tetragonal Ir2Pd intermetallic (space group I4/mmm) / PBEsol / density of states within about 0.2 eV of the Fermi level 1.325 states/eV per atom
trigonal Mo2S2SeTe (space group P3m1), uniaxially strained by -1% along [0001] / PBE+D2 / volume 20.2 Å³/atom
hexagonal Co6PtNi intermetallic (space group P-6m2) / EAM (force field) / elastic constant C44 66.70 GPa / Poisson's ratio (Hill average) 0.349 / longitudinal speed of sound in a polycrystal 5.059 km/s / transverse speed of sound in a polycrystal 2.433 km/s / elastic Debye temperature 362.4 K
rocksalt gallium(III) antimonide / LDA / density of states within about 0.2 eV of the Fermi level 0.552 states/eV per atom / mean Fermi velocity 11.85 10⁵ m/s
tetragonal cadmium mercury sulfide (CdHgS2) (space group P-4m2) / PET-OMat-S (machine-learned potential) / elastic constant C44 25.37 GPa / Poisson's ratio (Hill average) 0.349 / longitudinal speed of sound in a polycrystal 3.537 km/s / transverse speed of sound in a polycrystal 1.704 km/s / elastic Debye temperature 191.1 K
orthorhombic CoPtPdZn intermetallic (space group Pmm2), (100) in-plane biaxial strain of +2% / PBE / net moment 0.59 μB/atom
orthorhombic titanium hafnium oxide (TiHfO4) (space group Cmmm) / AM05 / volume 11.5 Å³/atom
WMoS2Te2, isolated sheet, biaxial strain ε∥ = +2% / SCAN / ionization energy 5.33 eV